Calculated properties

## Zr₂FeIr (P4/mmm)
GGA-PBEsol results
ν (Hill average): 0.360
longitudinal wave speed cL in a polycrystal: 4.904 km/s
polycrystalline transverse sound velocity: 2.291 km/s
θD from the mean sound velocity: 301.0 K

## MgTiRh₄Zn₂ (I4̄m2)
PET-OMat-S (machine-learned potential) results
polycrystalline transverse sound velocity: 2.834 km/s
θD from the mean sound velocity: 388.9 K

## Ge₄SiC (P3m1), -3% equibiaxial strain in (0001), other strain components zero
SG4 results
N(E) within ~0.2 eV of EF: 0.250 states/eV per atom
strain energy: 19.96 meV per atom
direction-averaged in-plane stress σip (positive for tension): -5.655 GPa

## CoFe₇B₄ (Amm2), at p = 12 GPa
GGA-PBEsol results
longest center-to-vertex distance in the Fe coordination polyhedron: 2.616 Å
volume change: -4.211 %

## CaMgTi2O6 (Pmn21)
r²SCAN results
remark: doubtful
conduction-band effective mass: 1.26 m0

## CHN5O3 (Cc)
r2SCAN+D3(BJ) results
remark: doubtful
conduction-band effective mass: 8.45 m0

## C4Br2F6Te (C2/c), at 4.5 GPa
HSE06+D3 results
longest center-to-vertex distance in the F coordination polyhedron: 1.335 Å
volume change: -23.01 %

## VZrPtS₆ (P3m1)
rev-vdW-DF2 results
magnetic moment: 0.1 μB/atom

## Co₂Pd₇ (P3̄1m)
EAM (force field) results
elastic constant C44: 52.21 GPa
ν (Hill average): 0.366
longitudinal wave speed cL in a polycrystal: 4.987 km/s
polycrystalline transverse sound velocity: 2.291 km/s
θD from the mean sound velocity: 318.5 K

## C3H3BrO2 (Cmc21)
rVV10 results
median of the optical transition energies: 7.733 eV

## CdZnTe₂ (R3m), -3% equibiaxial strain in (0001), other strain components zero
GGA-PBEsol results
strain energy: 20.03 meV per atom
direction-averaged in-plane stress σip (positive for tension): -3.586 GPa

## SrScIr₂Ga₂ (P3̄m1)
r2SCAN+rVV10 results
volume: 20 Å³/atom

## Pt2Si (P-62m), +2.25% shear strain between [1-100] and [0001]
BEEF-vdW results
N(E) within ~0.2 eV of EF: 0.220 states/eV per atom
strain energy: 2.052 meV per atom
shear stress component: 1.938 GPa

## MgPb2SnS4 (C2/m)
r²SCAN results
frequency of the lowest Γ-point optical mode (negative values denote imaginary frequencies): 48.96 cm⁻¹

## C4H12F4O2S2Sn2 (P-1), at 4.5 GPa
r²SCAN results
calculated Eg (direct): 4.286 eV

## Rb4HfS4 (I-42m)
PET-OMat-S (machine-learned potential) results
formation enthalpy: -1.3 eV per atom

## Fe₅Si (Cmmm)
MVS results
magnetic moment: 2.0 μB/atom

## Pb₂Al₂O₅ (Immm)
SOGGA results
volume: 20 Å³/atom

## VPdGa (P6₃/mmc)
HSE results
remark: not the ground state; doubtful; without LO-TO splitting
highest optical phonon frequency at Γ: 239 cm⁻¹

## WRu₅Al₄ (P4/mmm)
HSE results
calculated E_gap: 0.0 eV

## tetragonal CaTiO3 (I4/mcm), -1.5% uniaxial strain along [110]
evGW0@r2SCAN results
calculated Eg (direct): 4.452 eV
experimental value: unstrained CaTiO3 (orthorhombic perovskite, Pnma): smallest direct gap 3.5 eV (Gamma-Gamma, approximate)

## V₃FeAl₂C₂ (P3m1)
SCAN+rVV10 results
remark: doubtful: it includes the strain energy of another functional's geometry
formation enthalpy: -0.5 eV per atom

## Mg₄Ta₂Pd₃Ir₃ (P4/mmm)
vdW-DF-C09 results
volume: 15 Å³/atom

## SbI3Cl8 (P-1)
MS2 results
calculated E_gap: 1.6 eV